compound & case & method & remark & log10 of the uptake rate on Mo(110) over that on ZrO2 (150 °C) & log10 of the uptake rate on Mo(110) over that on ZrO2 (250 °C) & log10 of the uptake rate on Mo(110) over that on ZrO2 (350 °C) \\
\hline
pristine Mo(110) against hydroxylated m-ZrO2(-111) carrying 4.5 μ-OH per nm² & initial uptake of bis(acetylacetonato)dioxomolybdenum with no inhibitor, under 10 Pa of precursor & transition-state theory on rev-vdW-DF2//r2SCAN+rVV10 (no better than guessing on published processes) & this method missed its lab check on sticking probabilities; first steps on ideal surfaces, not a film's selectivity; this approach missed its lab check on selectivity; uptake on Mo(110) may be too high & 0.0 & 0.1 & 0.6 \\